Within DFT (r2SCAN), the (2-1-13) surface of V8Tc (R-3) (remark: on (2−1−13), next to V) is found to have an activation barrier Ea for H2O(ads) dissociation calculated with the r2SCAN functional of 0.15 eV, a DFT-r2SCAN transition-state energy for bond cleavage in H2O of -0.537 eV and a dissociative chemisorption energy of H2O with fragments on neighbouring sites at the r²SCAN level of -3.34 eV. Within DFT (PBEsol), RbPt5Ge2 (P4/mmm) is found to have a B0 of 59 GPa. Within DFT (r2SCAN), YCu6Al6 (Immm) is found to have a mean energy for a set of vacant lattice sites of 1.43 eV. Within DFT (r2SCAN), ScPd6Si4 (P-6m2) is found to have a lowest antisite pair formation energy of 2.18 eV. Within DFT (r2SCAN), TiRhSn (F-43m) is found to have a net spin moment of 0.33 μB per atom. a (10-10)-oriented La3AgSnS7 surface (P63) was studied in DFT (r2SCAN), where its non-dissociative H2 adsorption energy with the r2SCAN functional equals -0.15 eV. Zr2Cr4Si5 (Ibam) was studied in DFT (r2SCAN), where its largest atomic magnetic moment equals 1.86 μ_B, its magnetic polarization J equals 0.00 T, its modulus of the electron spin polarization P(EF) equals 0.00 % and its energy of the lowest non-ferromagnetic order relative to the ferromagnetic state equals -63 meV per magnetic atom. Y15Pt16AgP16 (Fmm2) was studied in DFT (r2SCAN), where its shear modulus μ equals 54 GPa and its elastic modulus equals 142 GPa. Within DFT (r2SCAN), Ti15TcN8 (Imm2) is found to have a volumetric mass density of 5.27 g/cc, a cohesive energy of 6.18 eV per atom and a Fermi-level density of states of 0.518 per eV per atom. VTe2I2 (C2/m) was studied in r2SCAN+D4, where its shear modulus μ equals 9 GPa and its elastic modulus equals 24 GPa. Within DFT (r2SCAN), a (110)-oriented HfMnCo4 surface (F-43m) (slab: large) is found to have an Ead of F using r²SCAN of -2.342 eV. Within DFT (r2SCAN), Zn3WN4 (Pmn21) is found to have an electronic contribution to the dielectric constant from r2SCAN of 6.35.